Calculated properties

GAM predicts that a Ga dopant on an In site in double perovskite Ba<sub>2</sub>InSbO<sub>6</sub> (on 1 of 4 sublattice sites) has a theoretical widest band gap in the vicinity of the Fermi level of 0.902 eV and a theoretical HOMO-LUMO gap of 0.902 eV.
HSE06 predicts that Al8P3As4Sb (Pm) has a theoretical widest band gap in the vicinity of the Fermi level of 1.566 eV and a theoretical HOMO-LUMO gap of 1.566 eV.
HSE06 gives a Ga dopant on an In site in orthorhombic K<sub>3</sub>InP<sub>2</sub> (Ibam) (Ga doping level: 25%) a theoretical widest band gap in the vicinity of the Fermi level of 1.487 eV and a theoretical HOMO-LUMO gap of 1.487 eV.
HSE06 gives NaCaLaF6 (P3) a theoretical widest band gap in the vicinity of the Fermi level of 9.554 eV and a theoretical HOMO-LUMO gap of 9.554 eV.